r²SCAN run on Al₂B₄N₃P₃ (C222), uniaxially strained by +3% along [100] finished: strain energy E_s = 10.18 meV atom⁻¹, axial stress under uniaxial loading (tensile positive) = 10.95 GPa
HSE12s run on Ti₂FeIr₂PdAl₂ (P4̄m2), -1% (001) biaxial strain (remark: doubtful) finished: strain energy E_s = 1.783 meV atom⁻¹, half-trace of the in-plane stress tensor (compression negative) = -1.977 GPa
r²SCAN run on Ca2Ge (Fm-3m), -1.5% biaxial strain in the (001) plane finished: strain energy E_s = 4.631 meV atom⁻¹, half-trace of the in-plane stress tensor (compression negative) = -1.516 GPa
r²SCAN run on scheelite LuNbO4 (I41/a), +1% biaxial strain in the (001) plane, other dimensions held finished: strain energy E_s = 3.056 meV atom⁻¹, half-trace of the in-plane stress tensor (compression negative) = 4.010 GPa
PBEsol run on ZnSiN₂ (I4̄2d), -1% (110) biaxial strain finished: strain energy E_s = 2.823 meV atom⁻¹, half-trace of the in-plane stress tensor (compression negative) = -4.467 GPa
GAM run on Ga₆P₂AsSb₃ (P3m1), uniaxial [0001] strain of +3.6%, laterally clamped finished: strain energy E_s = 10.85 meV atom⁻¹, axial stress under uniaxial loading (tensile positive) = 3.642 GPa
PET-MAD-S 1.6 (machine-learned potential) run on ZrS (P4/nmm), +1% (001) biaxial strain finished: strain energy E_s = 3.299 meV atom⁻¹, half-trace of the in-plane stress tensor (compression negative) = 2.736 GPa
r²SCAN run on Hf3Ge3N8 (R-3m), -1.5% biaxial strain in the (11-20) plane finished: strain energy E_s = 6.472 meV atom⁻¹, half-trace of the in-plane stress tensor (compression negative) = -5.918 GPa
HSE06 run on cubic Nb₃Sn, uniaxially strained by -2% along [111] (remark: doubtful) finished: strain energy E_s = -3.974 meV atom⁻¹
r²SCAN run on wurtzite BeS (P6₃mc), +1% (0001) biaxial strain finished: strain energy E_s = 2.005 meV atom⁻¹, half-trace of the in-plane stress tensor (compression negative) = 2.294 GPa
PET-MAD-S 1.6 (machine-learned potential) run on wurtzite ZnTe (P6₃mc), +0.75% (101̄0) biaxial strain finished: strain energy E_s = 0.974 meV atom⁻¹, half-trace of the in-plane stress tensor (compression negative) = 0.704 GPa
r²SCAN run on CdZn3Se2Te2 (R3m), +0.75% uniaxial strain along [11-20] finished: strain energy E_s = 0.287 meV atom⁻¹, axial stress under uniaxial loading (tensile positive) = 0.447 GPa
rVV10 run on LuSbI₆ (C2), +1% (001) biaxial strain finished: strain energy E_s = 0.825 meV atom⁻¹, half-trace of the in-plane stress tensor (compression negative) = 0.311 GPa
r²SCAN run on AlBPSb (P3m1), +2% (0001) biaxial strain finished: strain energy E_s = 10.68 meV atom⁻¹, half-trace of the in-plane stress tensor (compression negative) = 4.246 GPa
LDA run on KNaTl₂I₄ (P2/m), uniaxially strained by -1.5% along [100] finished: strain energy E_s = 0.338 meV atom⁻¹, axial stress under uniaxial loading (tensile positive) = -0.188 GPa
r²SCAN run on Ca₃N₂ (P3̄m1), -2.4% (101̄0) biaxial strain finished: strain energy E_s = 3.051 meV atom⁻¹, half-trace of the in-plane stress tensor (compression negative) = -1.154 GPa
PBEsol run on SrZnO₂ (R3̄m), -2.4% (0001) biaxial strain finished: strain energy E_s = 7.199 meV atom⁻¹, half-trace of the in-plane stress tensor (compression negative) = -2.366 GPa
PBEsol run on Föppl-structure LiO, +1.6% equibiaxial strain in (0001), other strain components zero finished: strain energy E_s = 2.204 meV atom⁻¹, half-trace of the in-plane stress tensor (compression negative) = 3.469 GPa
LDA run on InGa₃P₃Sb (P3m1), +1.6% (112̄0) biaxial strain finished: strain energy E_s = 5.254 meV atom⁻¹, half-trace of the in-plane stress tensor (compression negative) = 2.318 GPa
SevenNet-0 (machine-learned potential) run on AgGaO2 (I-42d), +2.4% uniaxial strain along [110], other dimensions held finished: strain energy E_s = 3.605 meV atom⁻¹, axial stress under uniaxial loading (tensile positive) = 3.296 GPa
PBEsol run on cinnabar-type HgTe, -2% (112̄0) biaxial strain finished: strain energy E_s = 4.609 meV atom⁻¹, half-trace of the in-plane stress tensor (compression negative) = -1.264 GPa
PBEsol run on Mg₂Zn₂SSe₃ (P3m1), uniaxially strained by -1% along [112̄0] finished: strain energy E_s = 0.427 meV atom⁻¹, axial stress under uniaxial loading (tensile positive) = -0.590 GPa
MACE-MPA-0 (machine-learned potential) run on Na3In2GaO6 (P-31m), +2% uniaxial strain along [0001], other dimensions held finished: strain energy E_s = 2.927 meV atom⁻¹, axial stress under uniaxial loading (tensile positive) = 3.688 GPa
SevenNet-0 (machine-learned potential) run on K₂Cd₂OSe₂ (C2/m), -3% (010) biaxial strain finished: strain energy E_s = 6.632 meV atom⁻¹, half-trace of the in-plane stress tensor (compression negative) = -1.356 GPa